Computed values

1. Li2Mn5F12 in #12: r²SCAN+U (remark: the magnetic order is undecided) net spin moment 0.00 μ_B/atom
2. WAlSi in #153: r2SCAN meta-GGA net spin moment 0.00 μ_B/atom
3. Li(NH3)I in #36: r²SCAN+rVV10 net spin moment 0.00 μ_B/atom
4. SrAgAsO4 in #63: HSE06 hybrid DFT net spin moment 0.00 μ_B/atom
5. PdSb2 in #205: r2SCAN meta-GGA net spin moment 0.00 μ_B/atom
6. Li2Zn2TeO6 in #12: r2SCAN meta-GGA net spin moment 0.00 μ_B/atom
7. Sc2Ir6B in #225: r2SCAN meta-GGA net spin moment 0.00 μ_B/atom
8. Ti5N2 in #15: r²SCAN+rVV10 net spin moment 0.00 μ_B/atom
9. stannite-type Cu2ZnSnS4: r²SCANh net spin moment 0.00 μ_B/atom
10. ordered Hf0.5Ti0.5O2 in #2: r2SCAN meta-GGA net spin moment 0.00 μ_B/atom
11. Mg7ZnGa16Te16Se16 in #5: HSEsol net spin moment 0.00 μ_B/atom
12. Bi2Cu5B4O14 in #2: r2SCAN meta-GGA net spin moment 0.04 μ_B/atom
13. KNb4O6 in P4/mmm: r2SCAN meta-GGA net spin moment 0.00 μ_B/atom
14. Na2SnF6 in #136: HSE06 hybrid DFT net spin moment 0.00 μ_B/atom
15. ZrCuGe in Pnma: DFT (PBEsol) net spin moment 0.00 μ_B/atom
16. MgCd2ZnTe4 in #82: HSE06 hybrid DFT net spin moment 0.00 μ_B/atom